Simulation summary

We ran r2SCAN molecular dynamics on one impact of a neutral 25 eV Cl atom on clean Si(100)-p(2×2) with buckled dimers (normally incident, aimed 1.79 Å from a top-layer Si atom and 0.84 Å from one 1.4 Å deep, substrate temperature 0 K, depths relative to the highest substrate atom, negative above it) (remark: one trajectory, not a mean) and found that its total kinetic energy of the slab atoms after 32.5 fs is 5.02 eV, its total kinetic energy of the slab atoms after 33.5 fs is 6.36 eV, its total kinetic energy of the slab atoms after 62.6 fs is 13.61 eV, its total kinetic energy of the slab atoms after 143.9 fs is 5.13 eV, its total kinetic energy of the slab atoms after 282.7 fs is 7.92 eV and its total kinetic energy of the slab atoms after 378.7 fs is 8.42 eV.
We ran r2SCAN molecular dynamics on one impact of a neutral 25 eV Ar atom on F-bearing amorphous Al2O3, rearranged (incidence ⊥ surface, F 1.32 Å off the incident axis at height 0.7 Å, Al 1.45 Å off it at depth 0.5 Å, slab T = 0 K, depth from the top host atom (+ below, − above)) (remark: one trajectory, not a mean; a learned potential made the glass) and found that its total kinetic energy of the slab atoms after 1.2 fs is 0.00 eV, its total kinetic energy of the slab atoms after 7.1 fs is 0.00 eV, its total kinetic energy of the slab atoms after 13 fs is 0.04 eV, its total kinetic energy of the slab atoms after 19 fs is 0.93 eV, its total kinetic energy of the slab atoms after 25.5 fs is 4.48 eV and its total kinetic energy of the slab atoms after 32.5 fs is 6.14 eV.
We ran r2SCAN molecular dynamics on one impact of a neutral 50 eV Ne atom on bare monoclinic HfO2(-111) slab (0° off-normal, 0 K slab, initial line of flight 0.80 Å from O (z = 1.2 Å) and 1.59 Å from Hf (z = 1.2 Å), depth z positive into the slab from the outermost host atom) (remark: one trajectory, not a mean) and found that its total kinetic energy of the slab atoms after 16.7 fs is 15.60 eV, its total kinetic energy of the slab atoms after 22.2 fs is 16.54 eV, its total kinetic energy of the slab atoms after 93.9 fs is 21.87 eV, its total kinetic energy of the slab atoms after 212.1 fs is 17.50 eV, its total kinetic energy of the slab atoms after 327.9 fs is 13.45 eV and its total kinetic energy of the slab atoms after 513.9 fs is 12.18 eV.
We ran r2SCAN molecular dynamics on one impact of a neutral 25 eV Ar atom on clean (100) surface of copper (0° off-normal, 0 K slab, initial line of flight 0.95 and 1.75 Å from two Cu atoms of the top layer, depth z positive into the slab from the outermost host atom) (remark: one trajectory, not a mean) and found that its total kinetic energy of the slab atoms after 1.2 fs is 0.00 eV, its total kinetic energy of the slab atoms after 7.1 fs is 0.00 eV, its total kinetic energy of the slab atoms after 13 fs is 0.00 eV, its total kinetic energy of the slab atoms after 19 fs is 0.01 eV, its total kinetic energy of the slab atoms after 25.3 fs is 0.32 eV and its total kinetic energy of the slab atoms after 29.9 fs is 3.61 eV.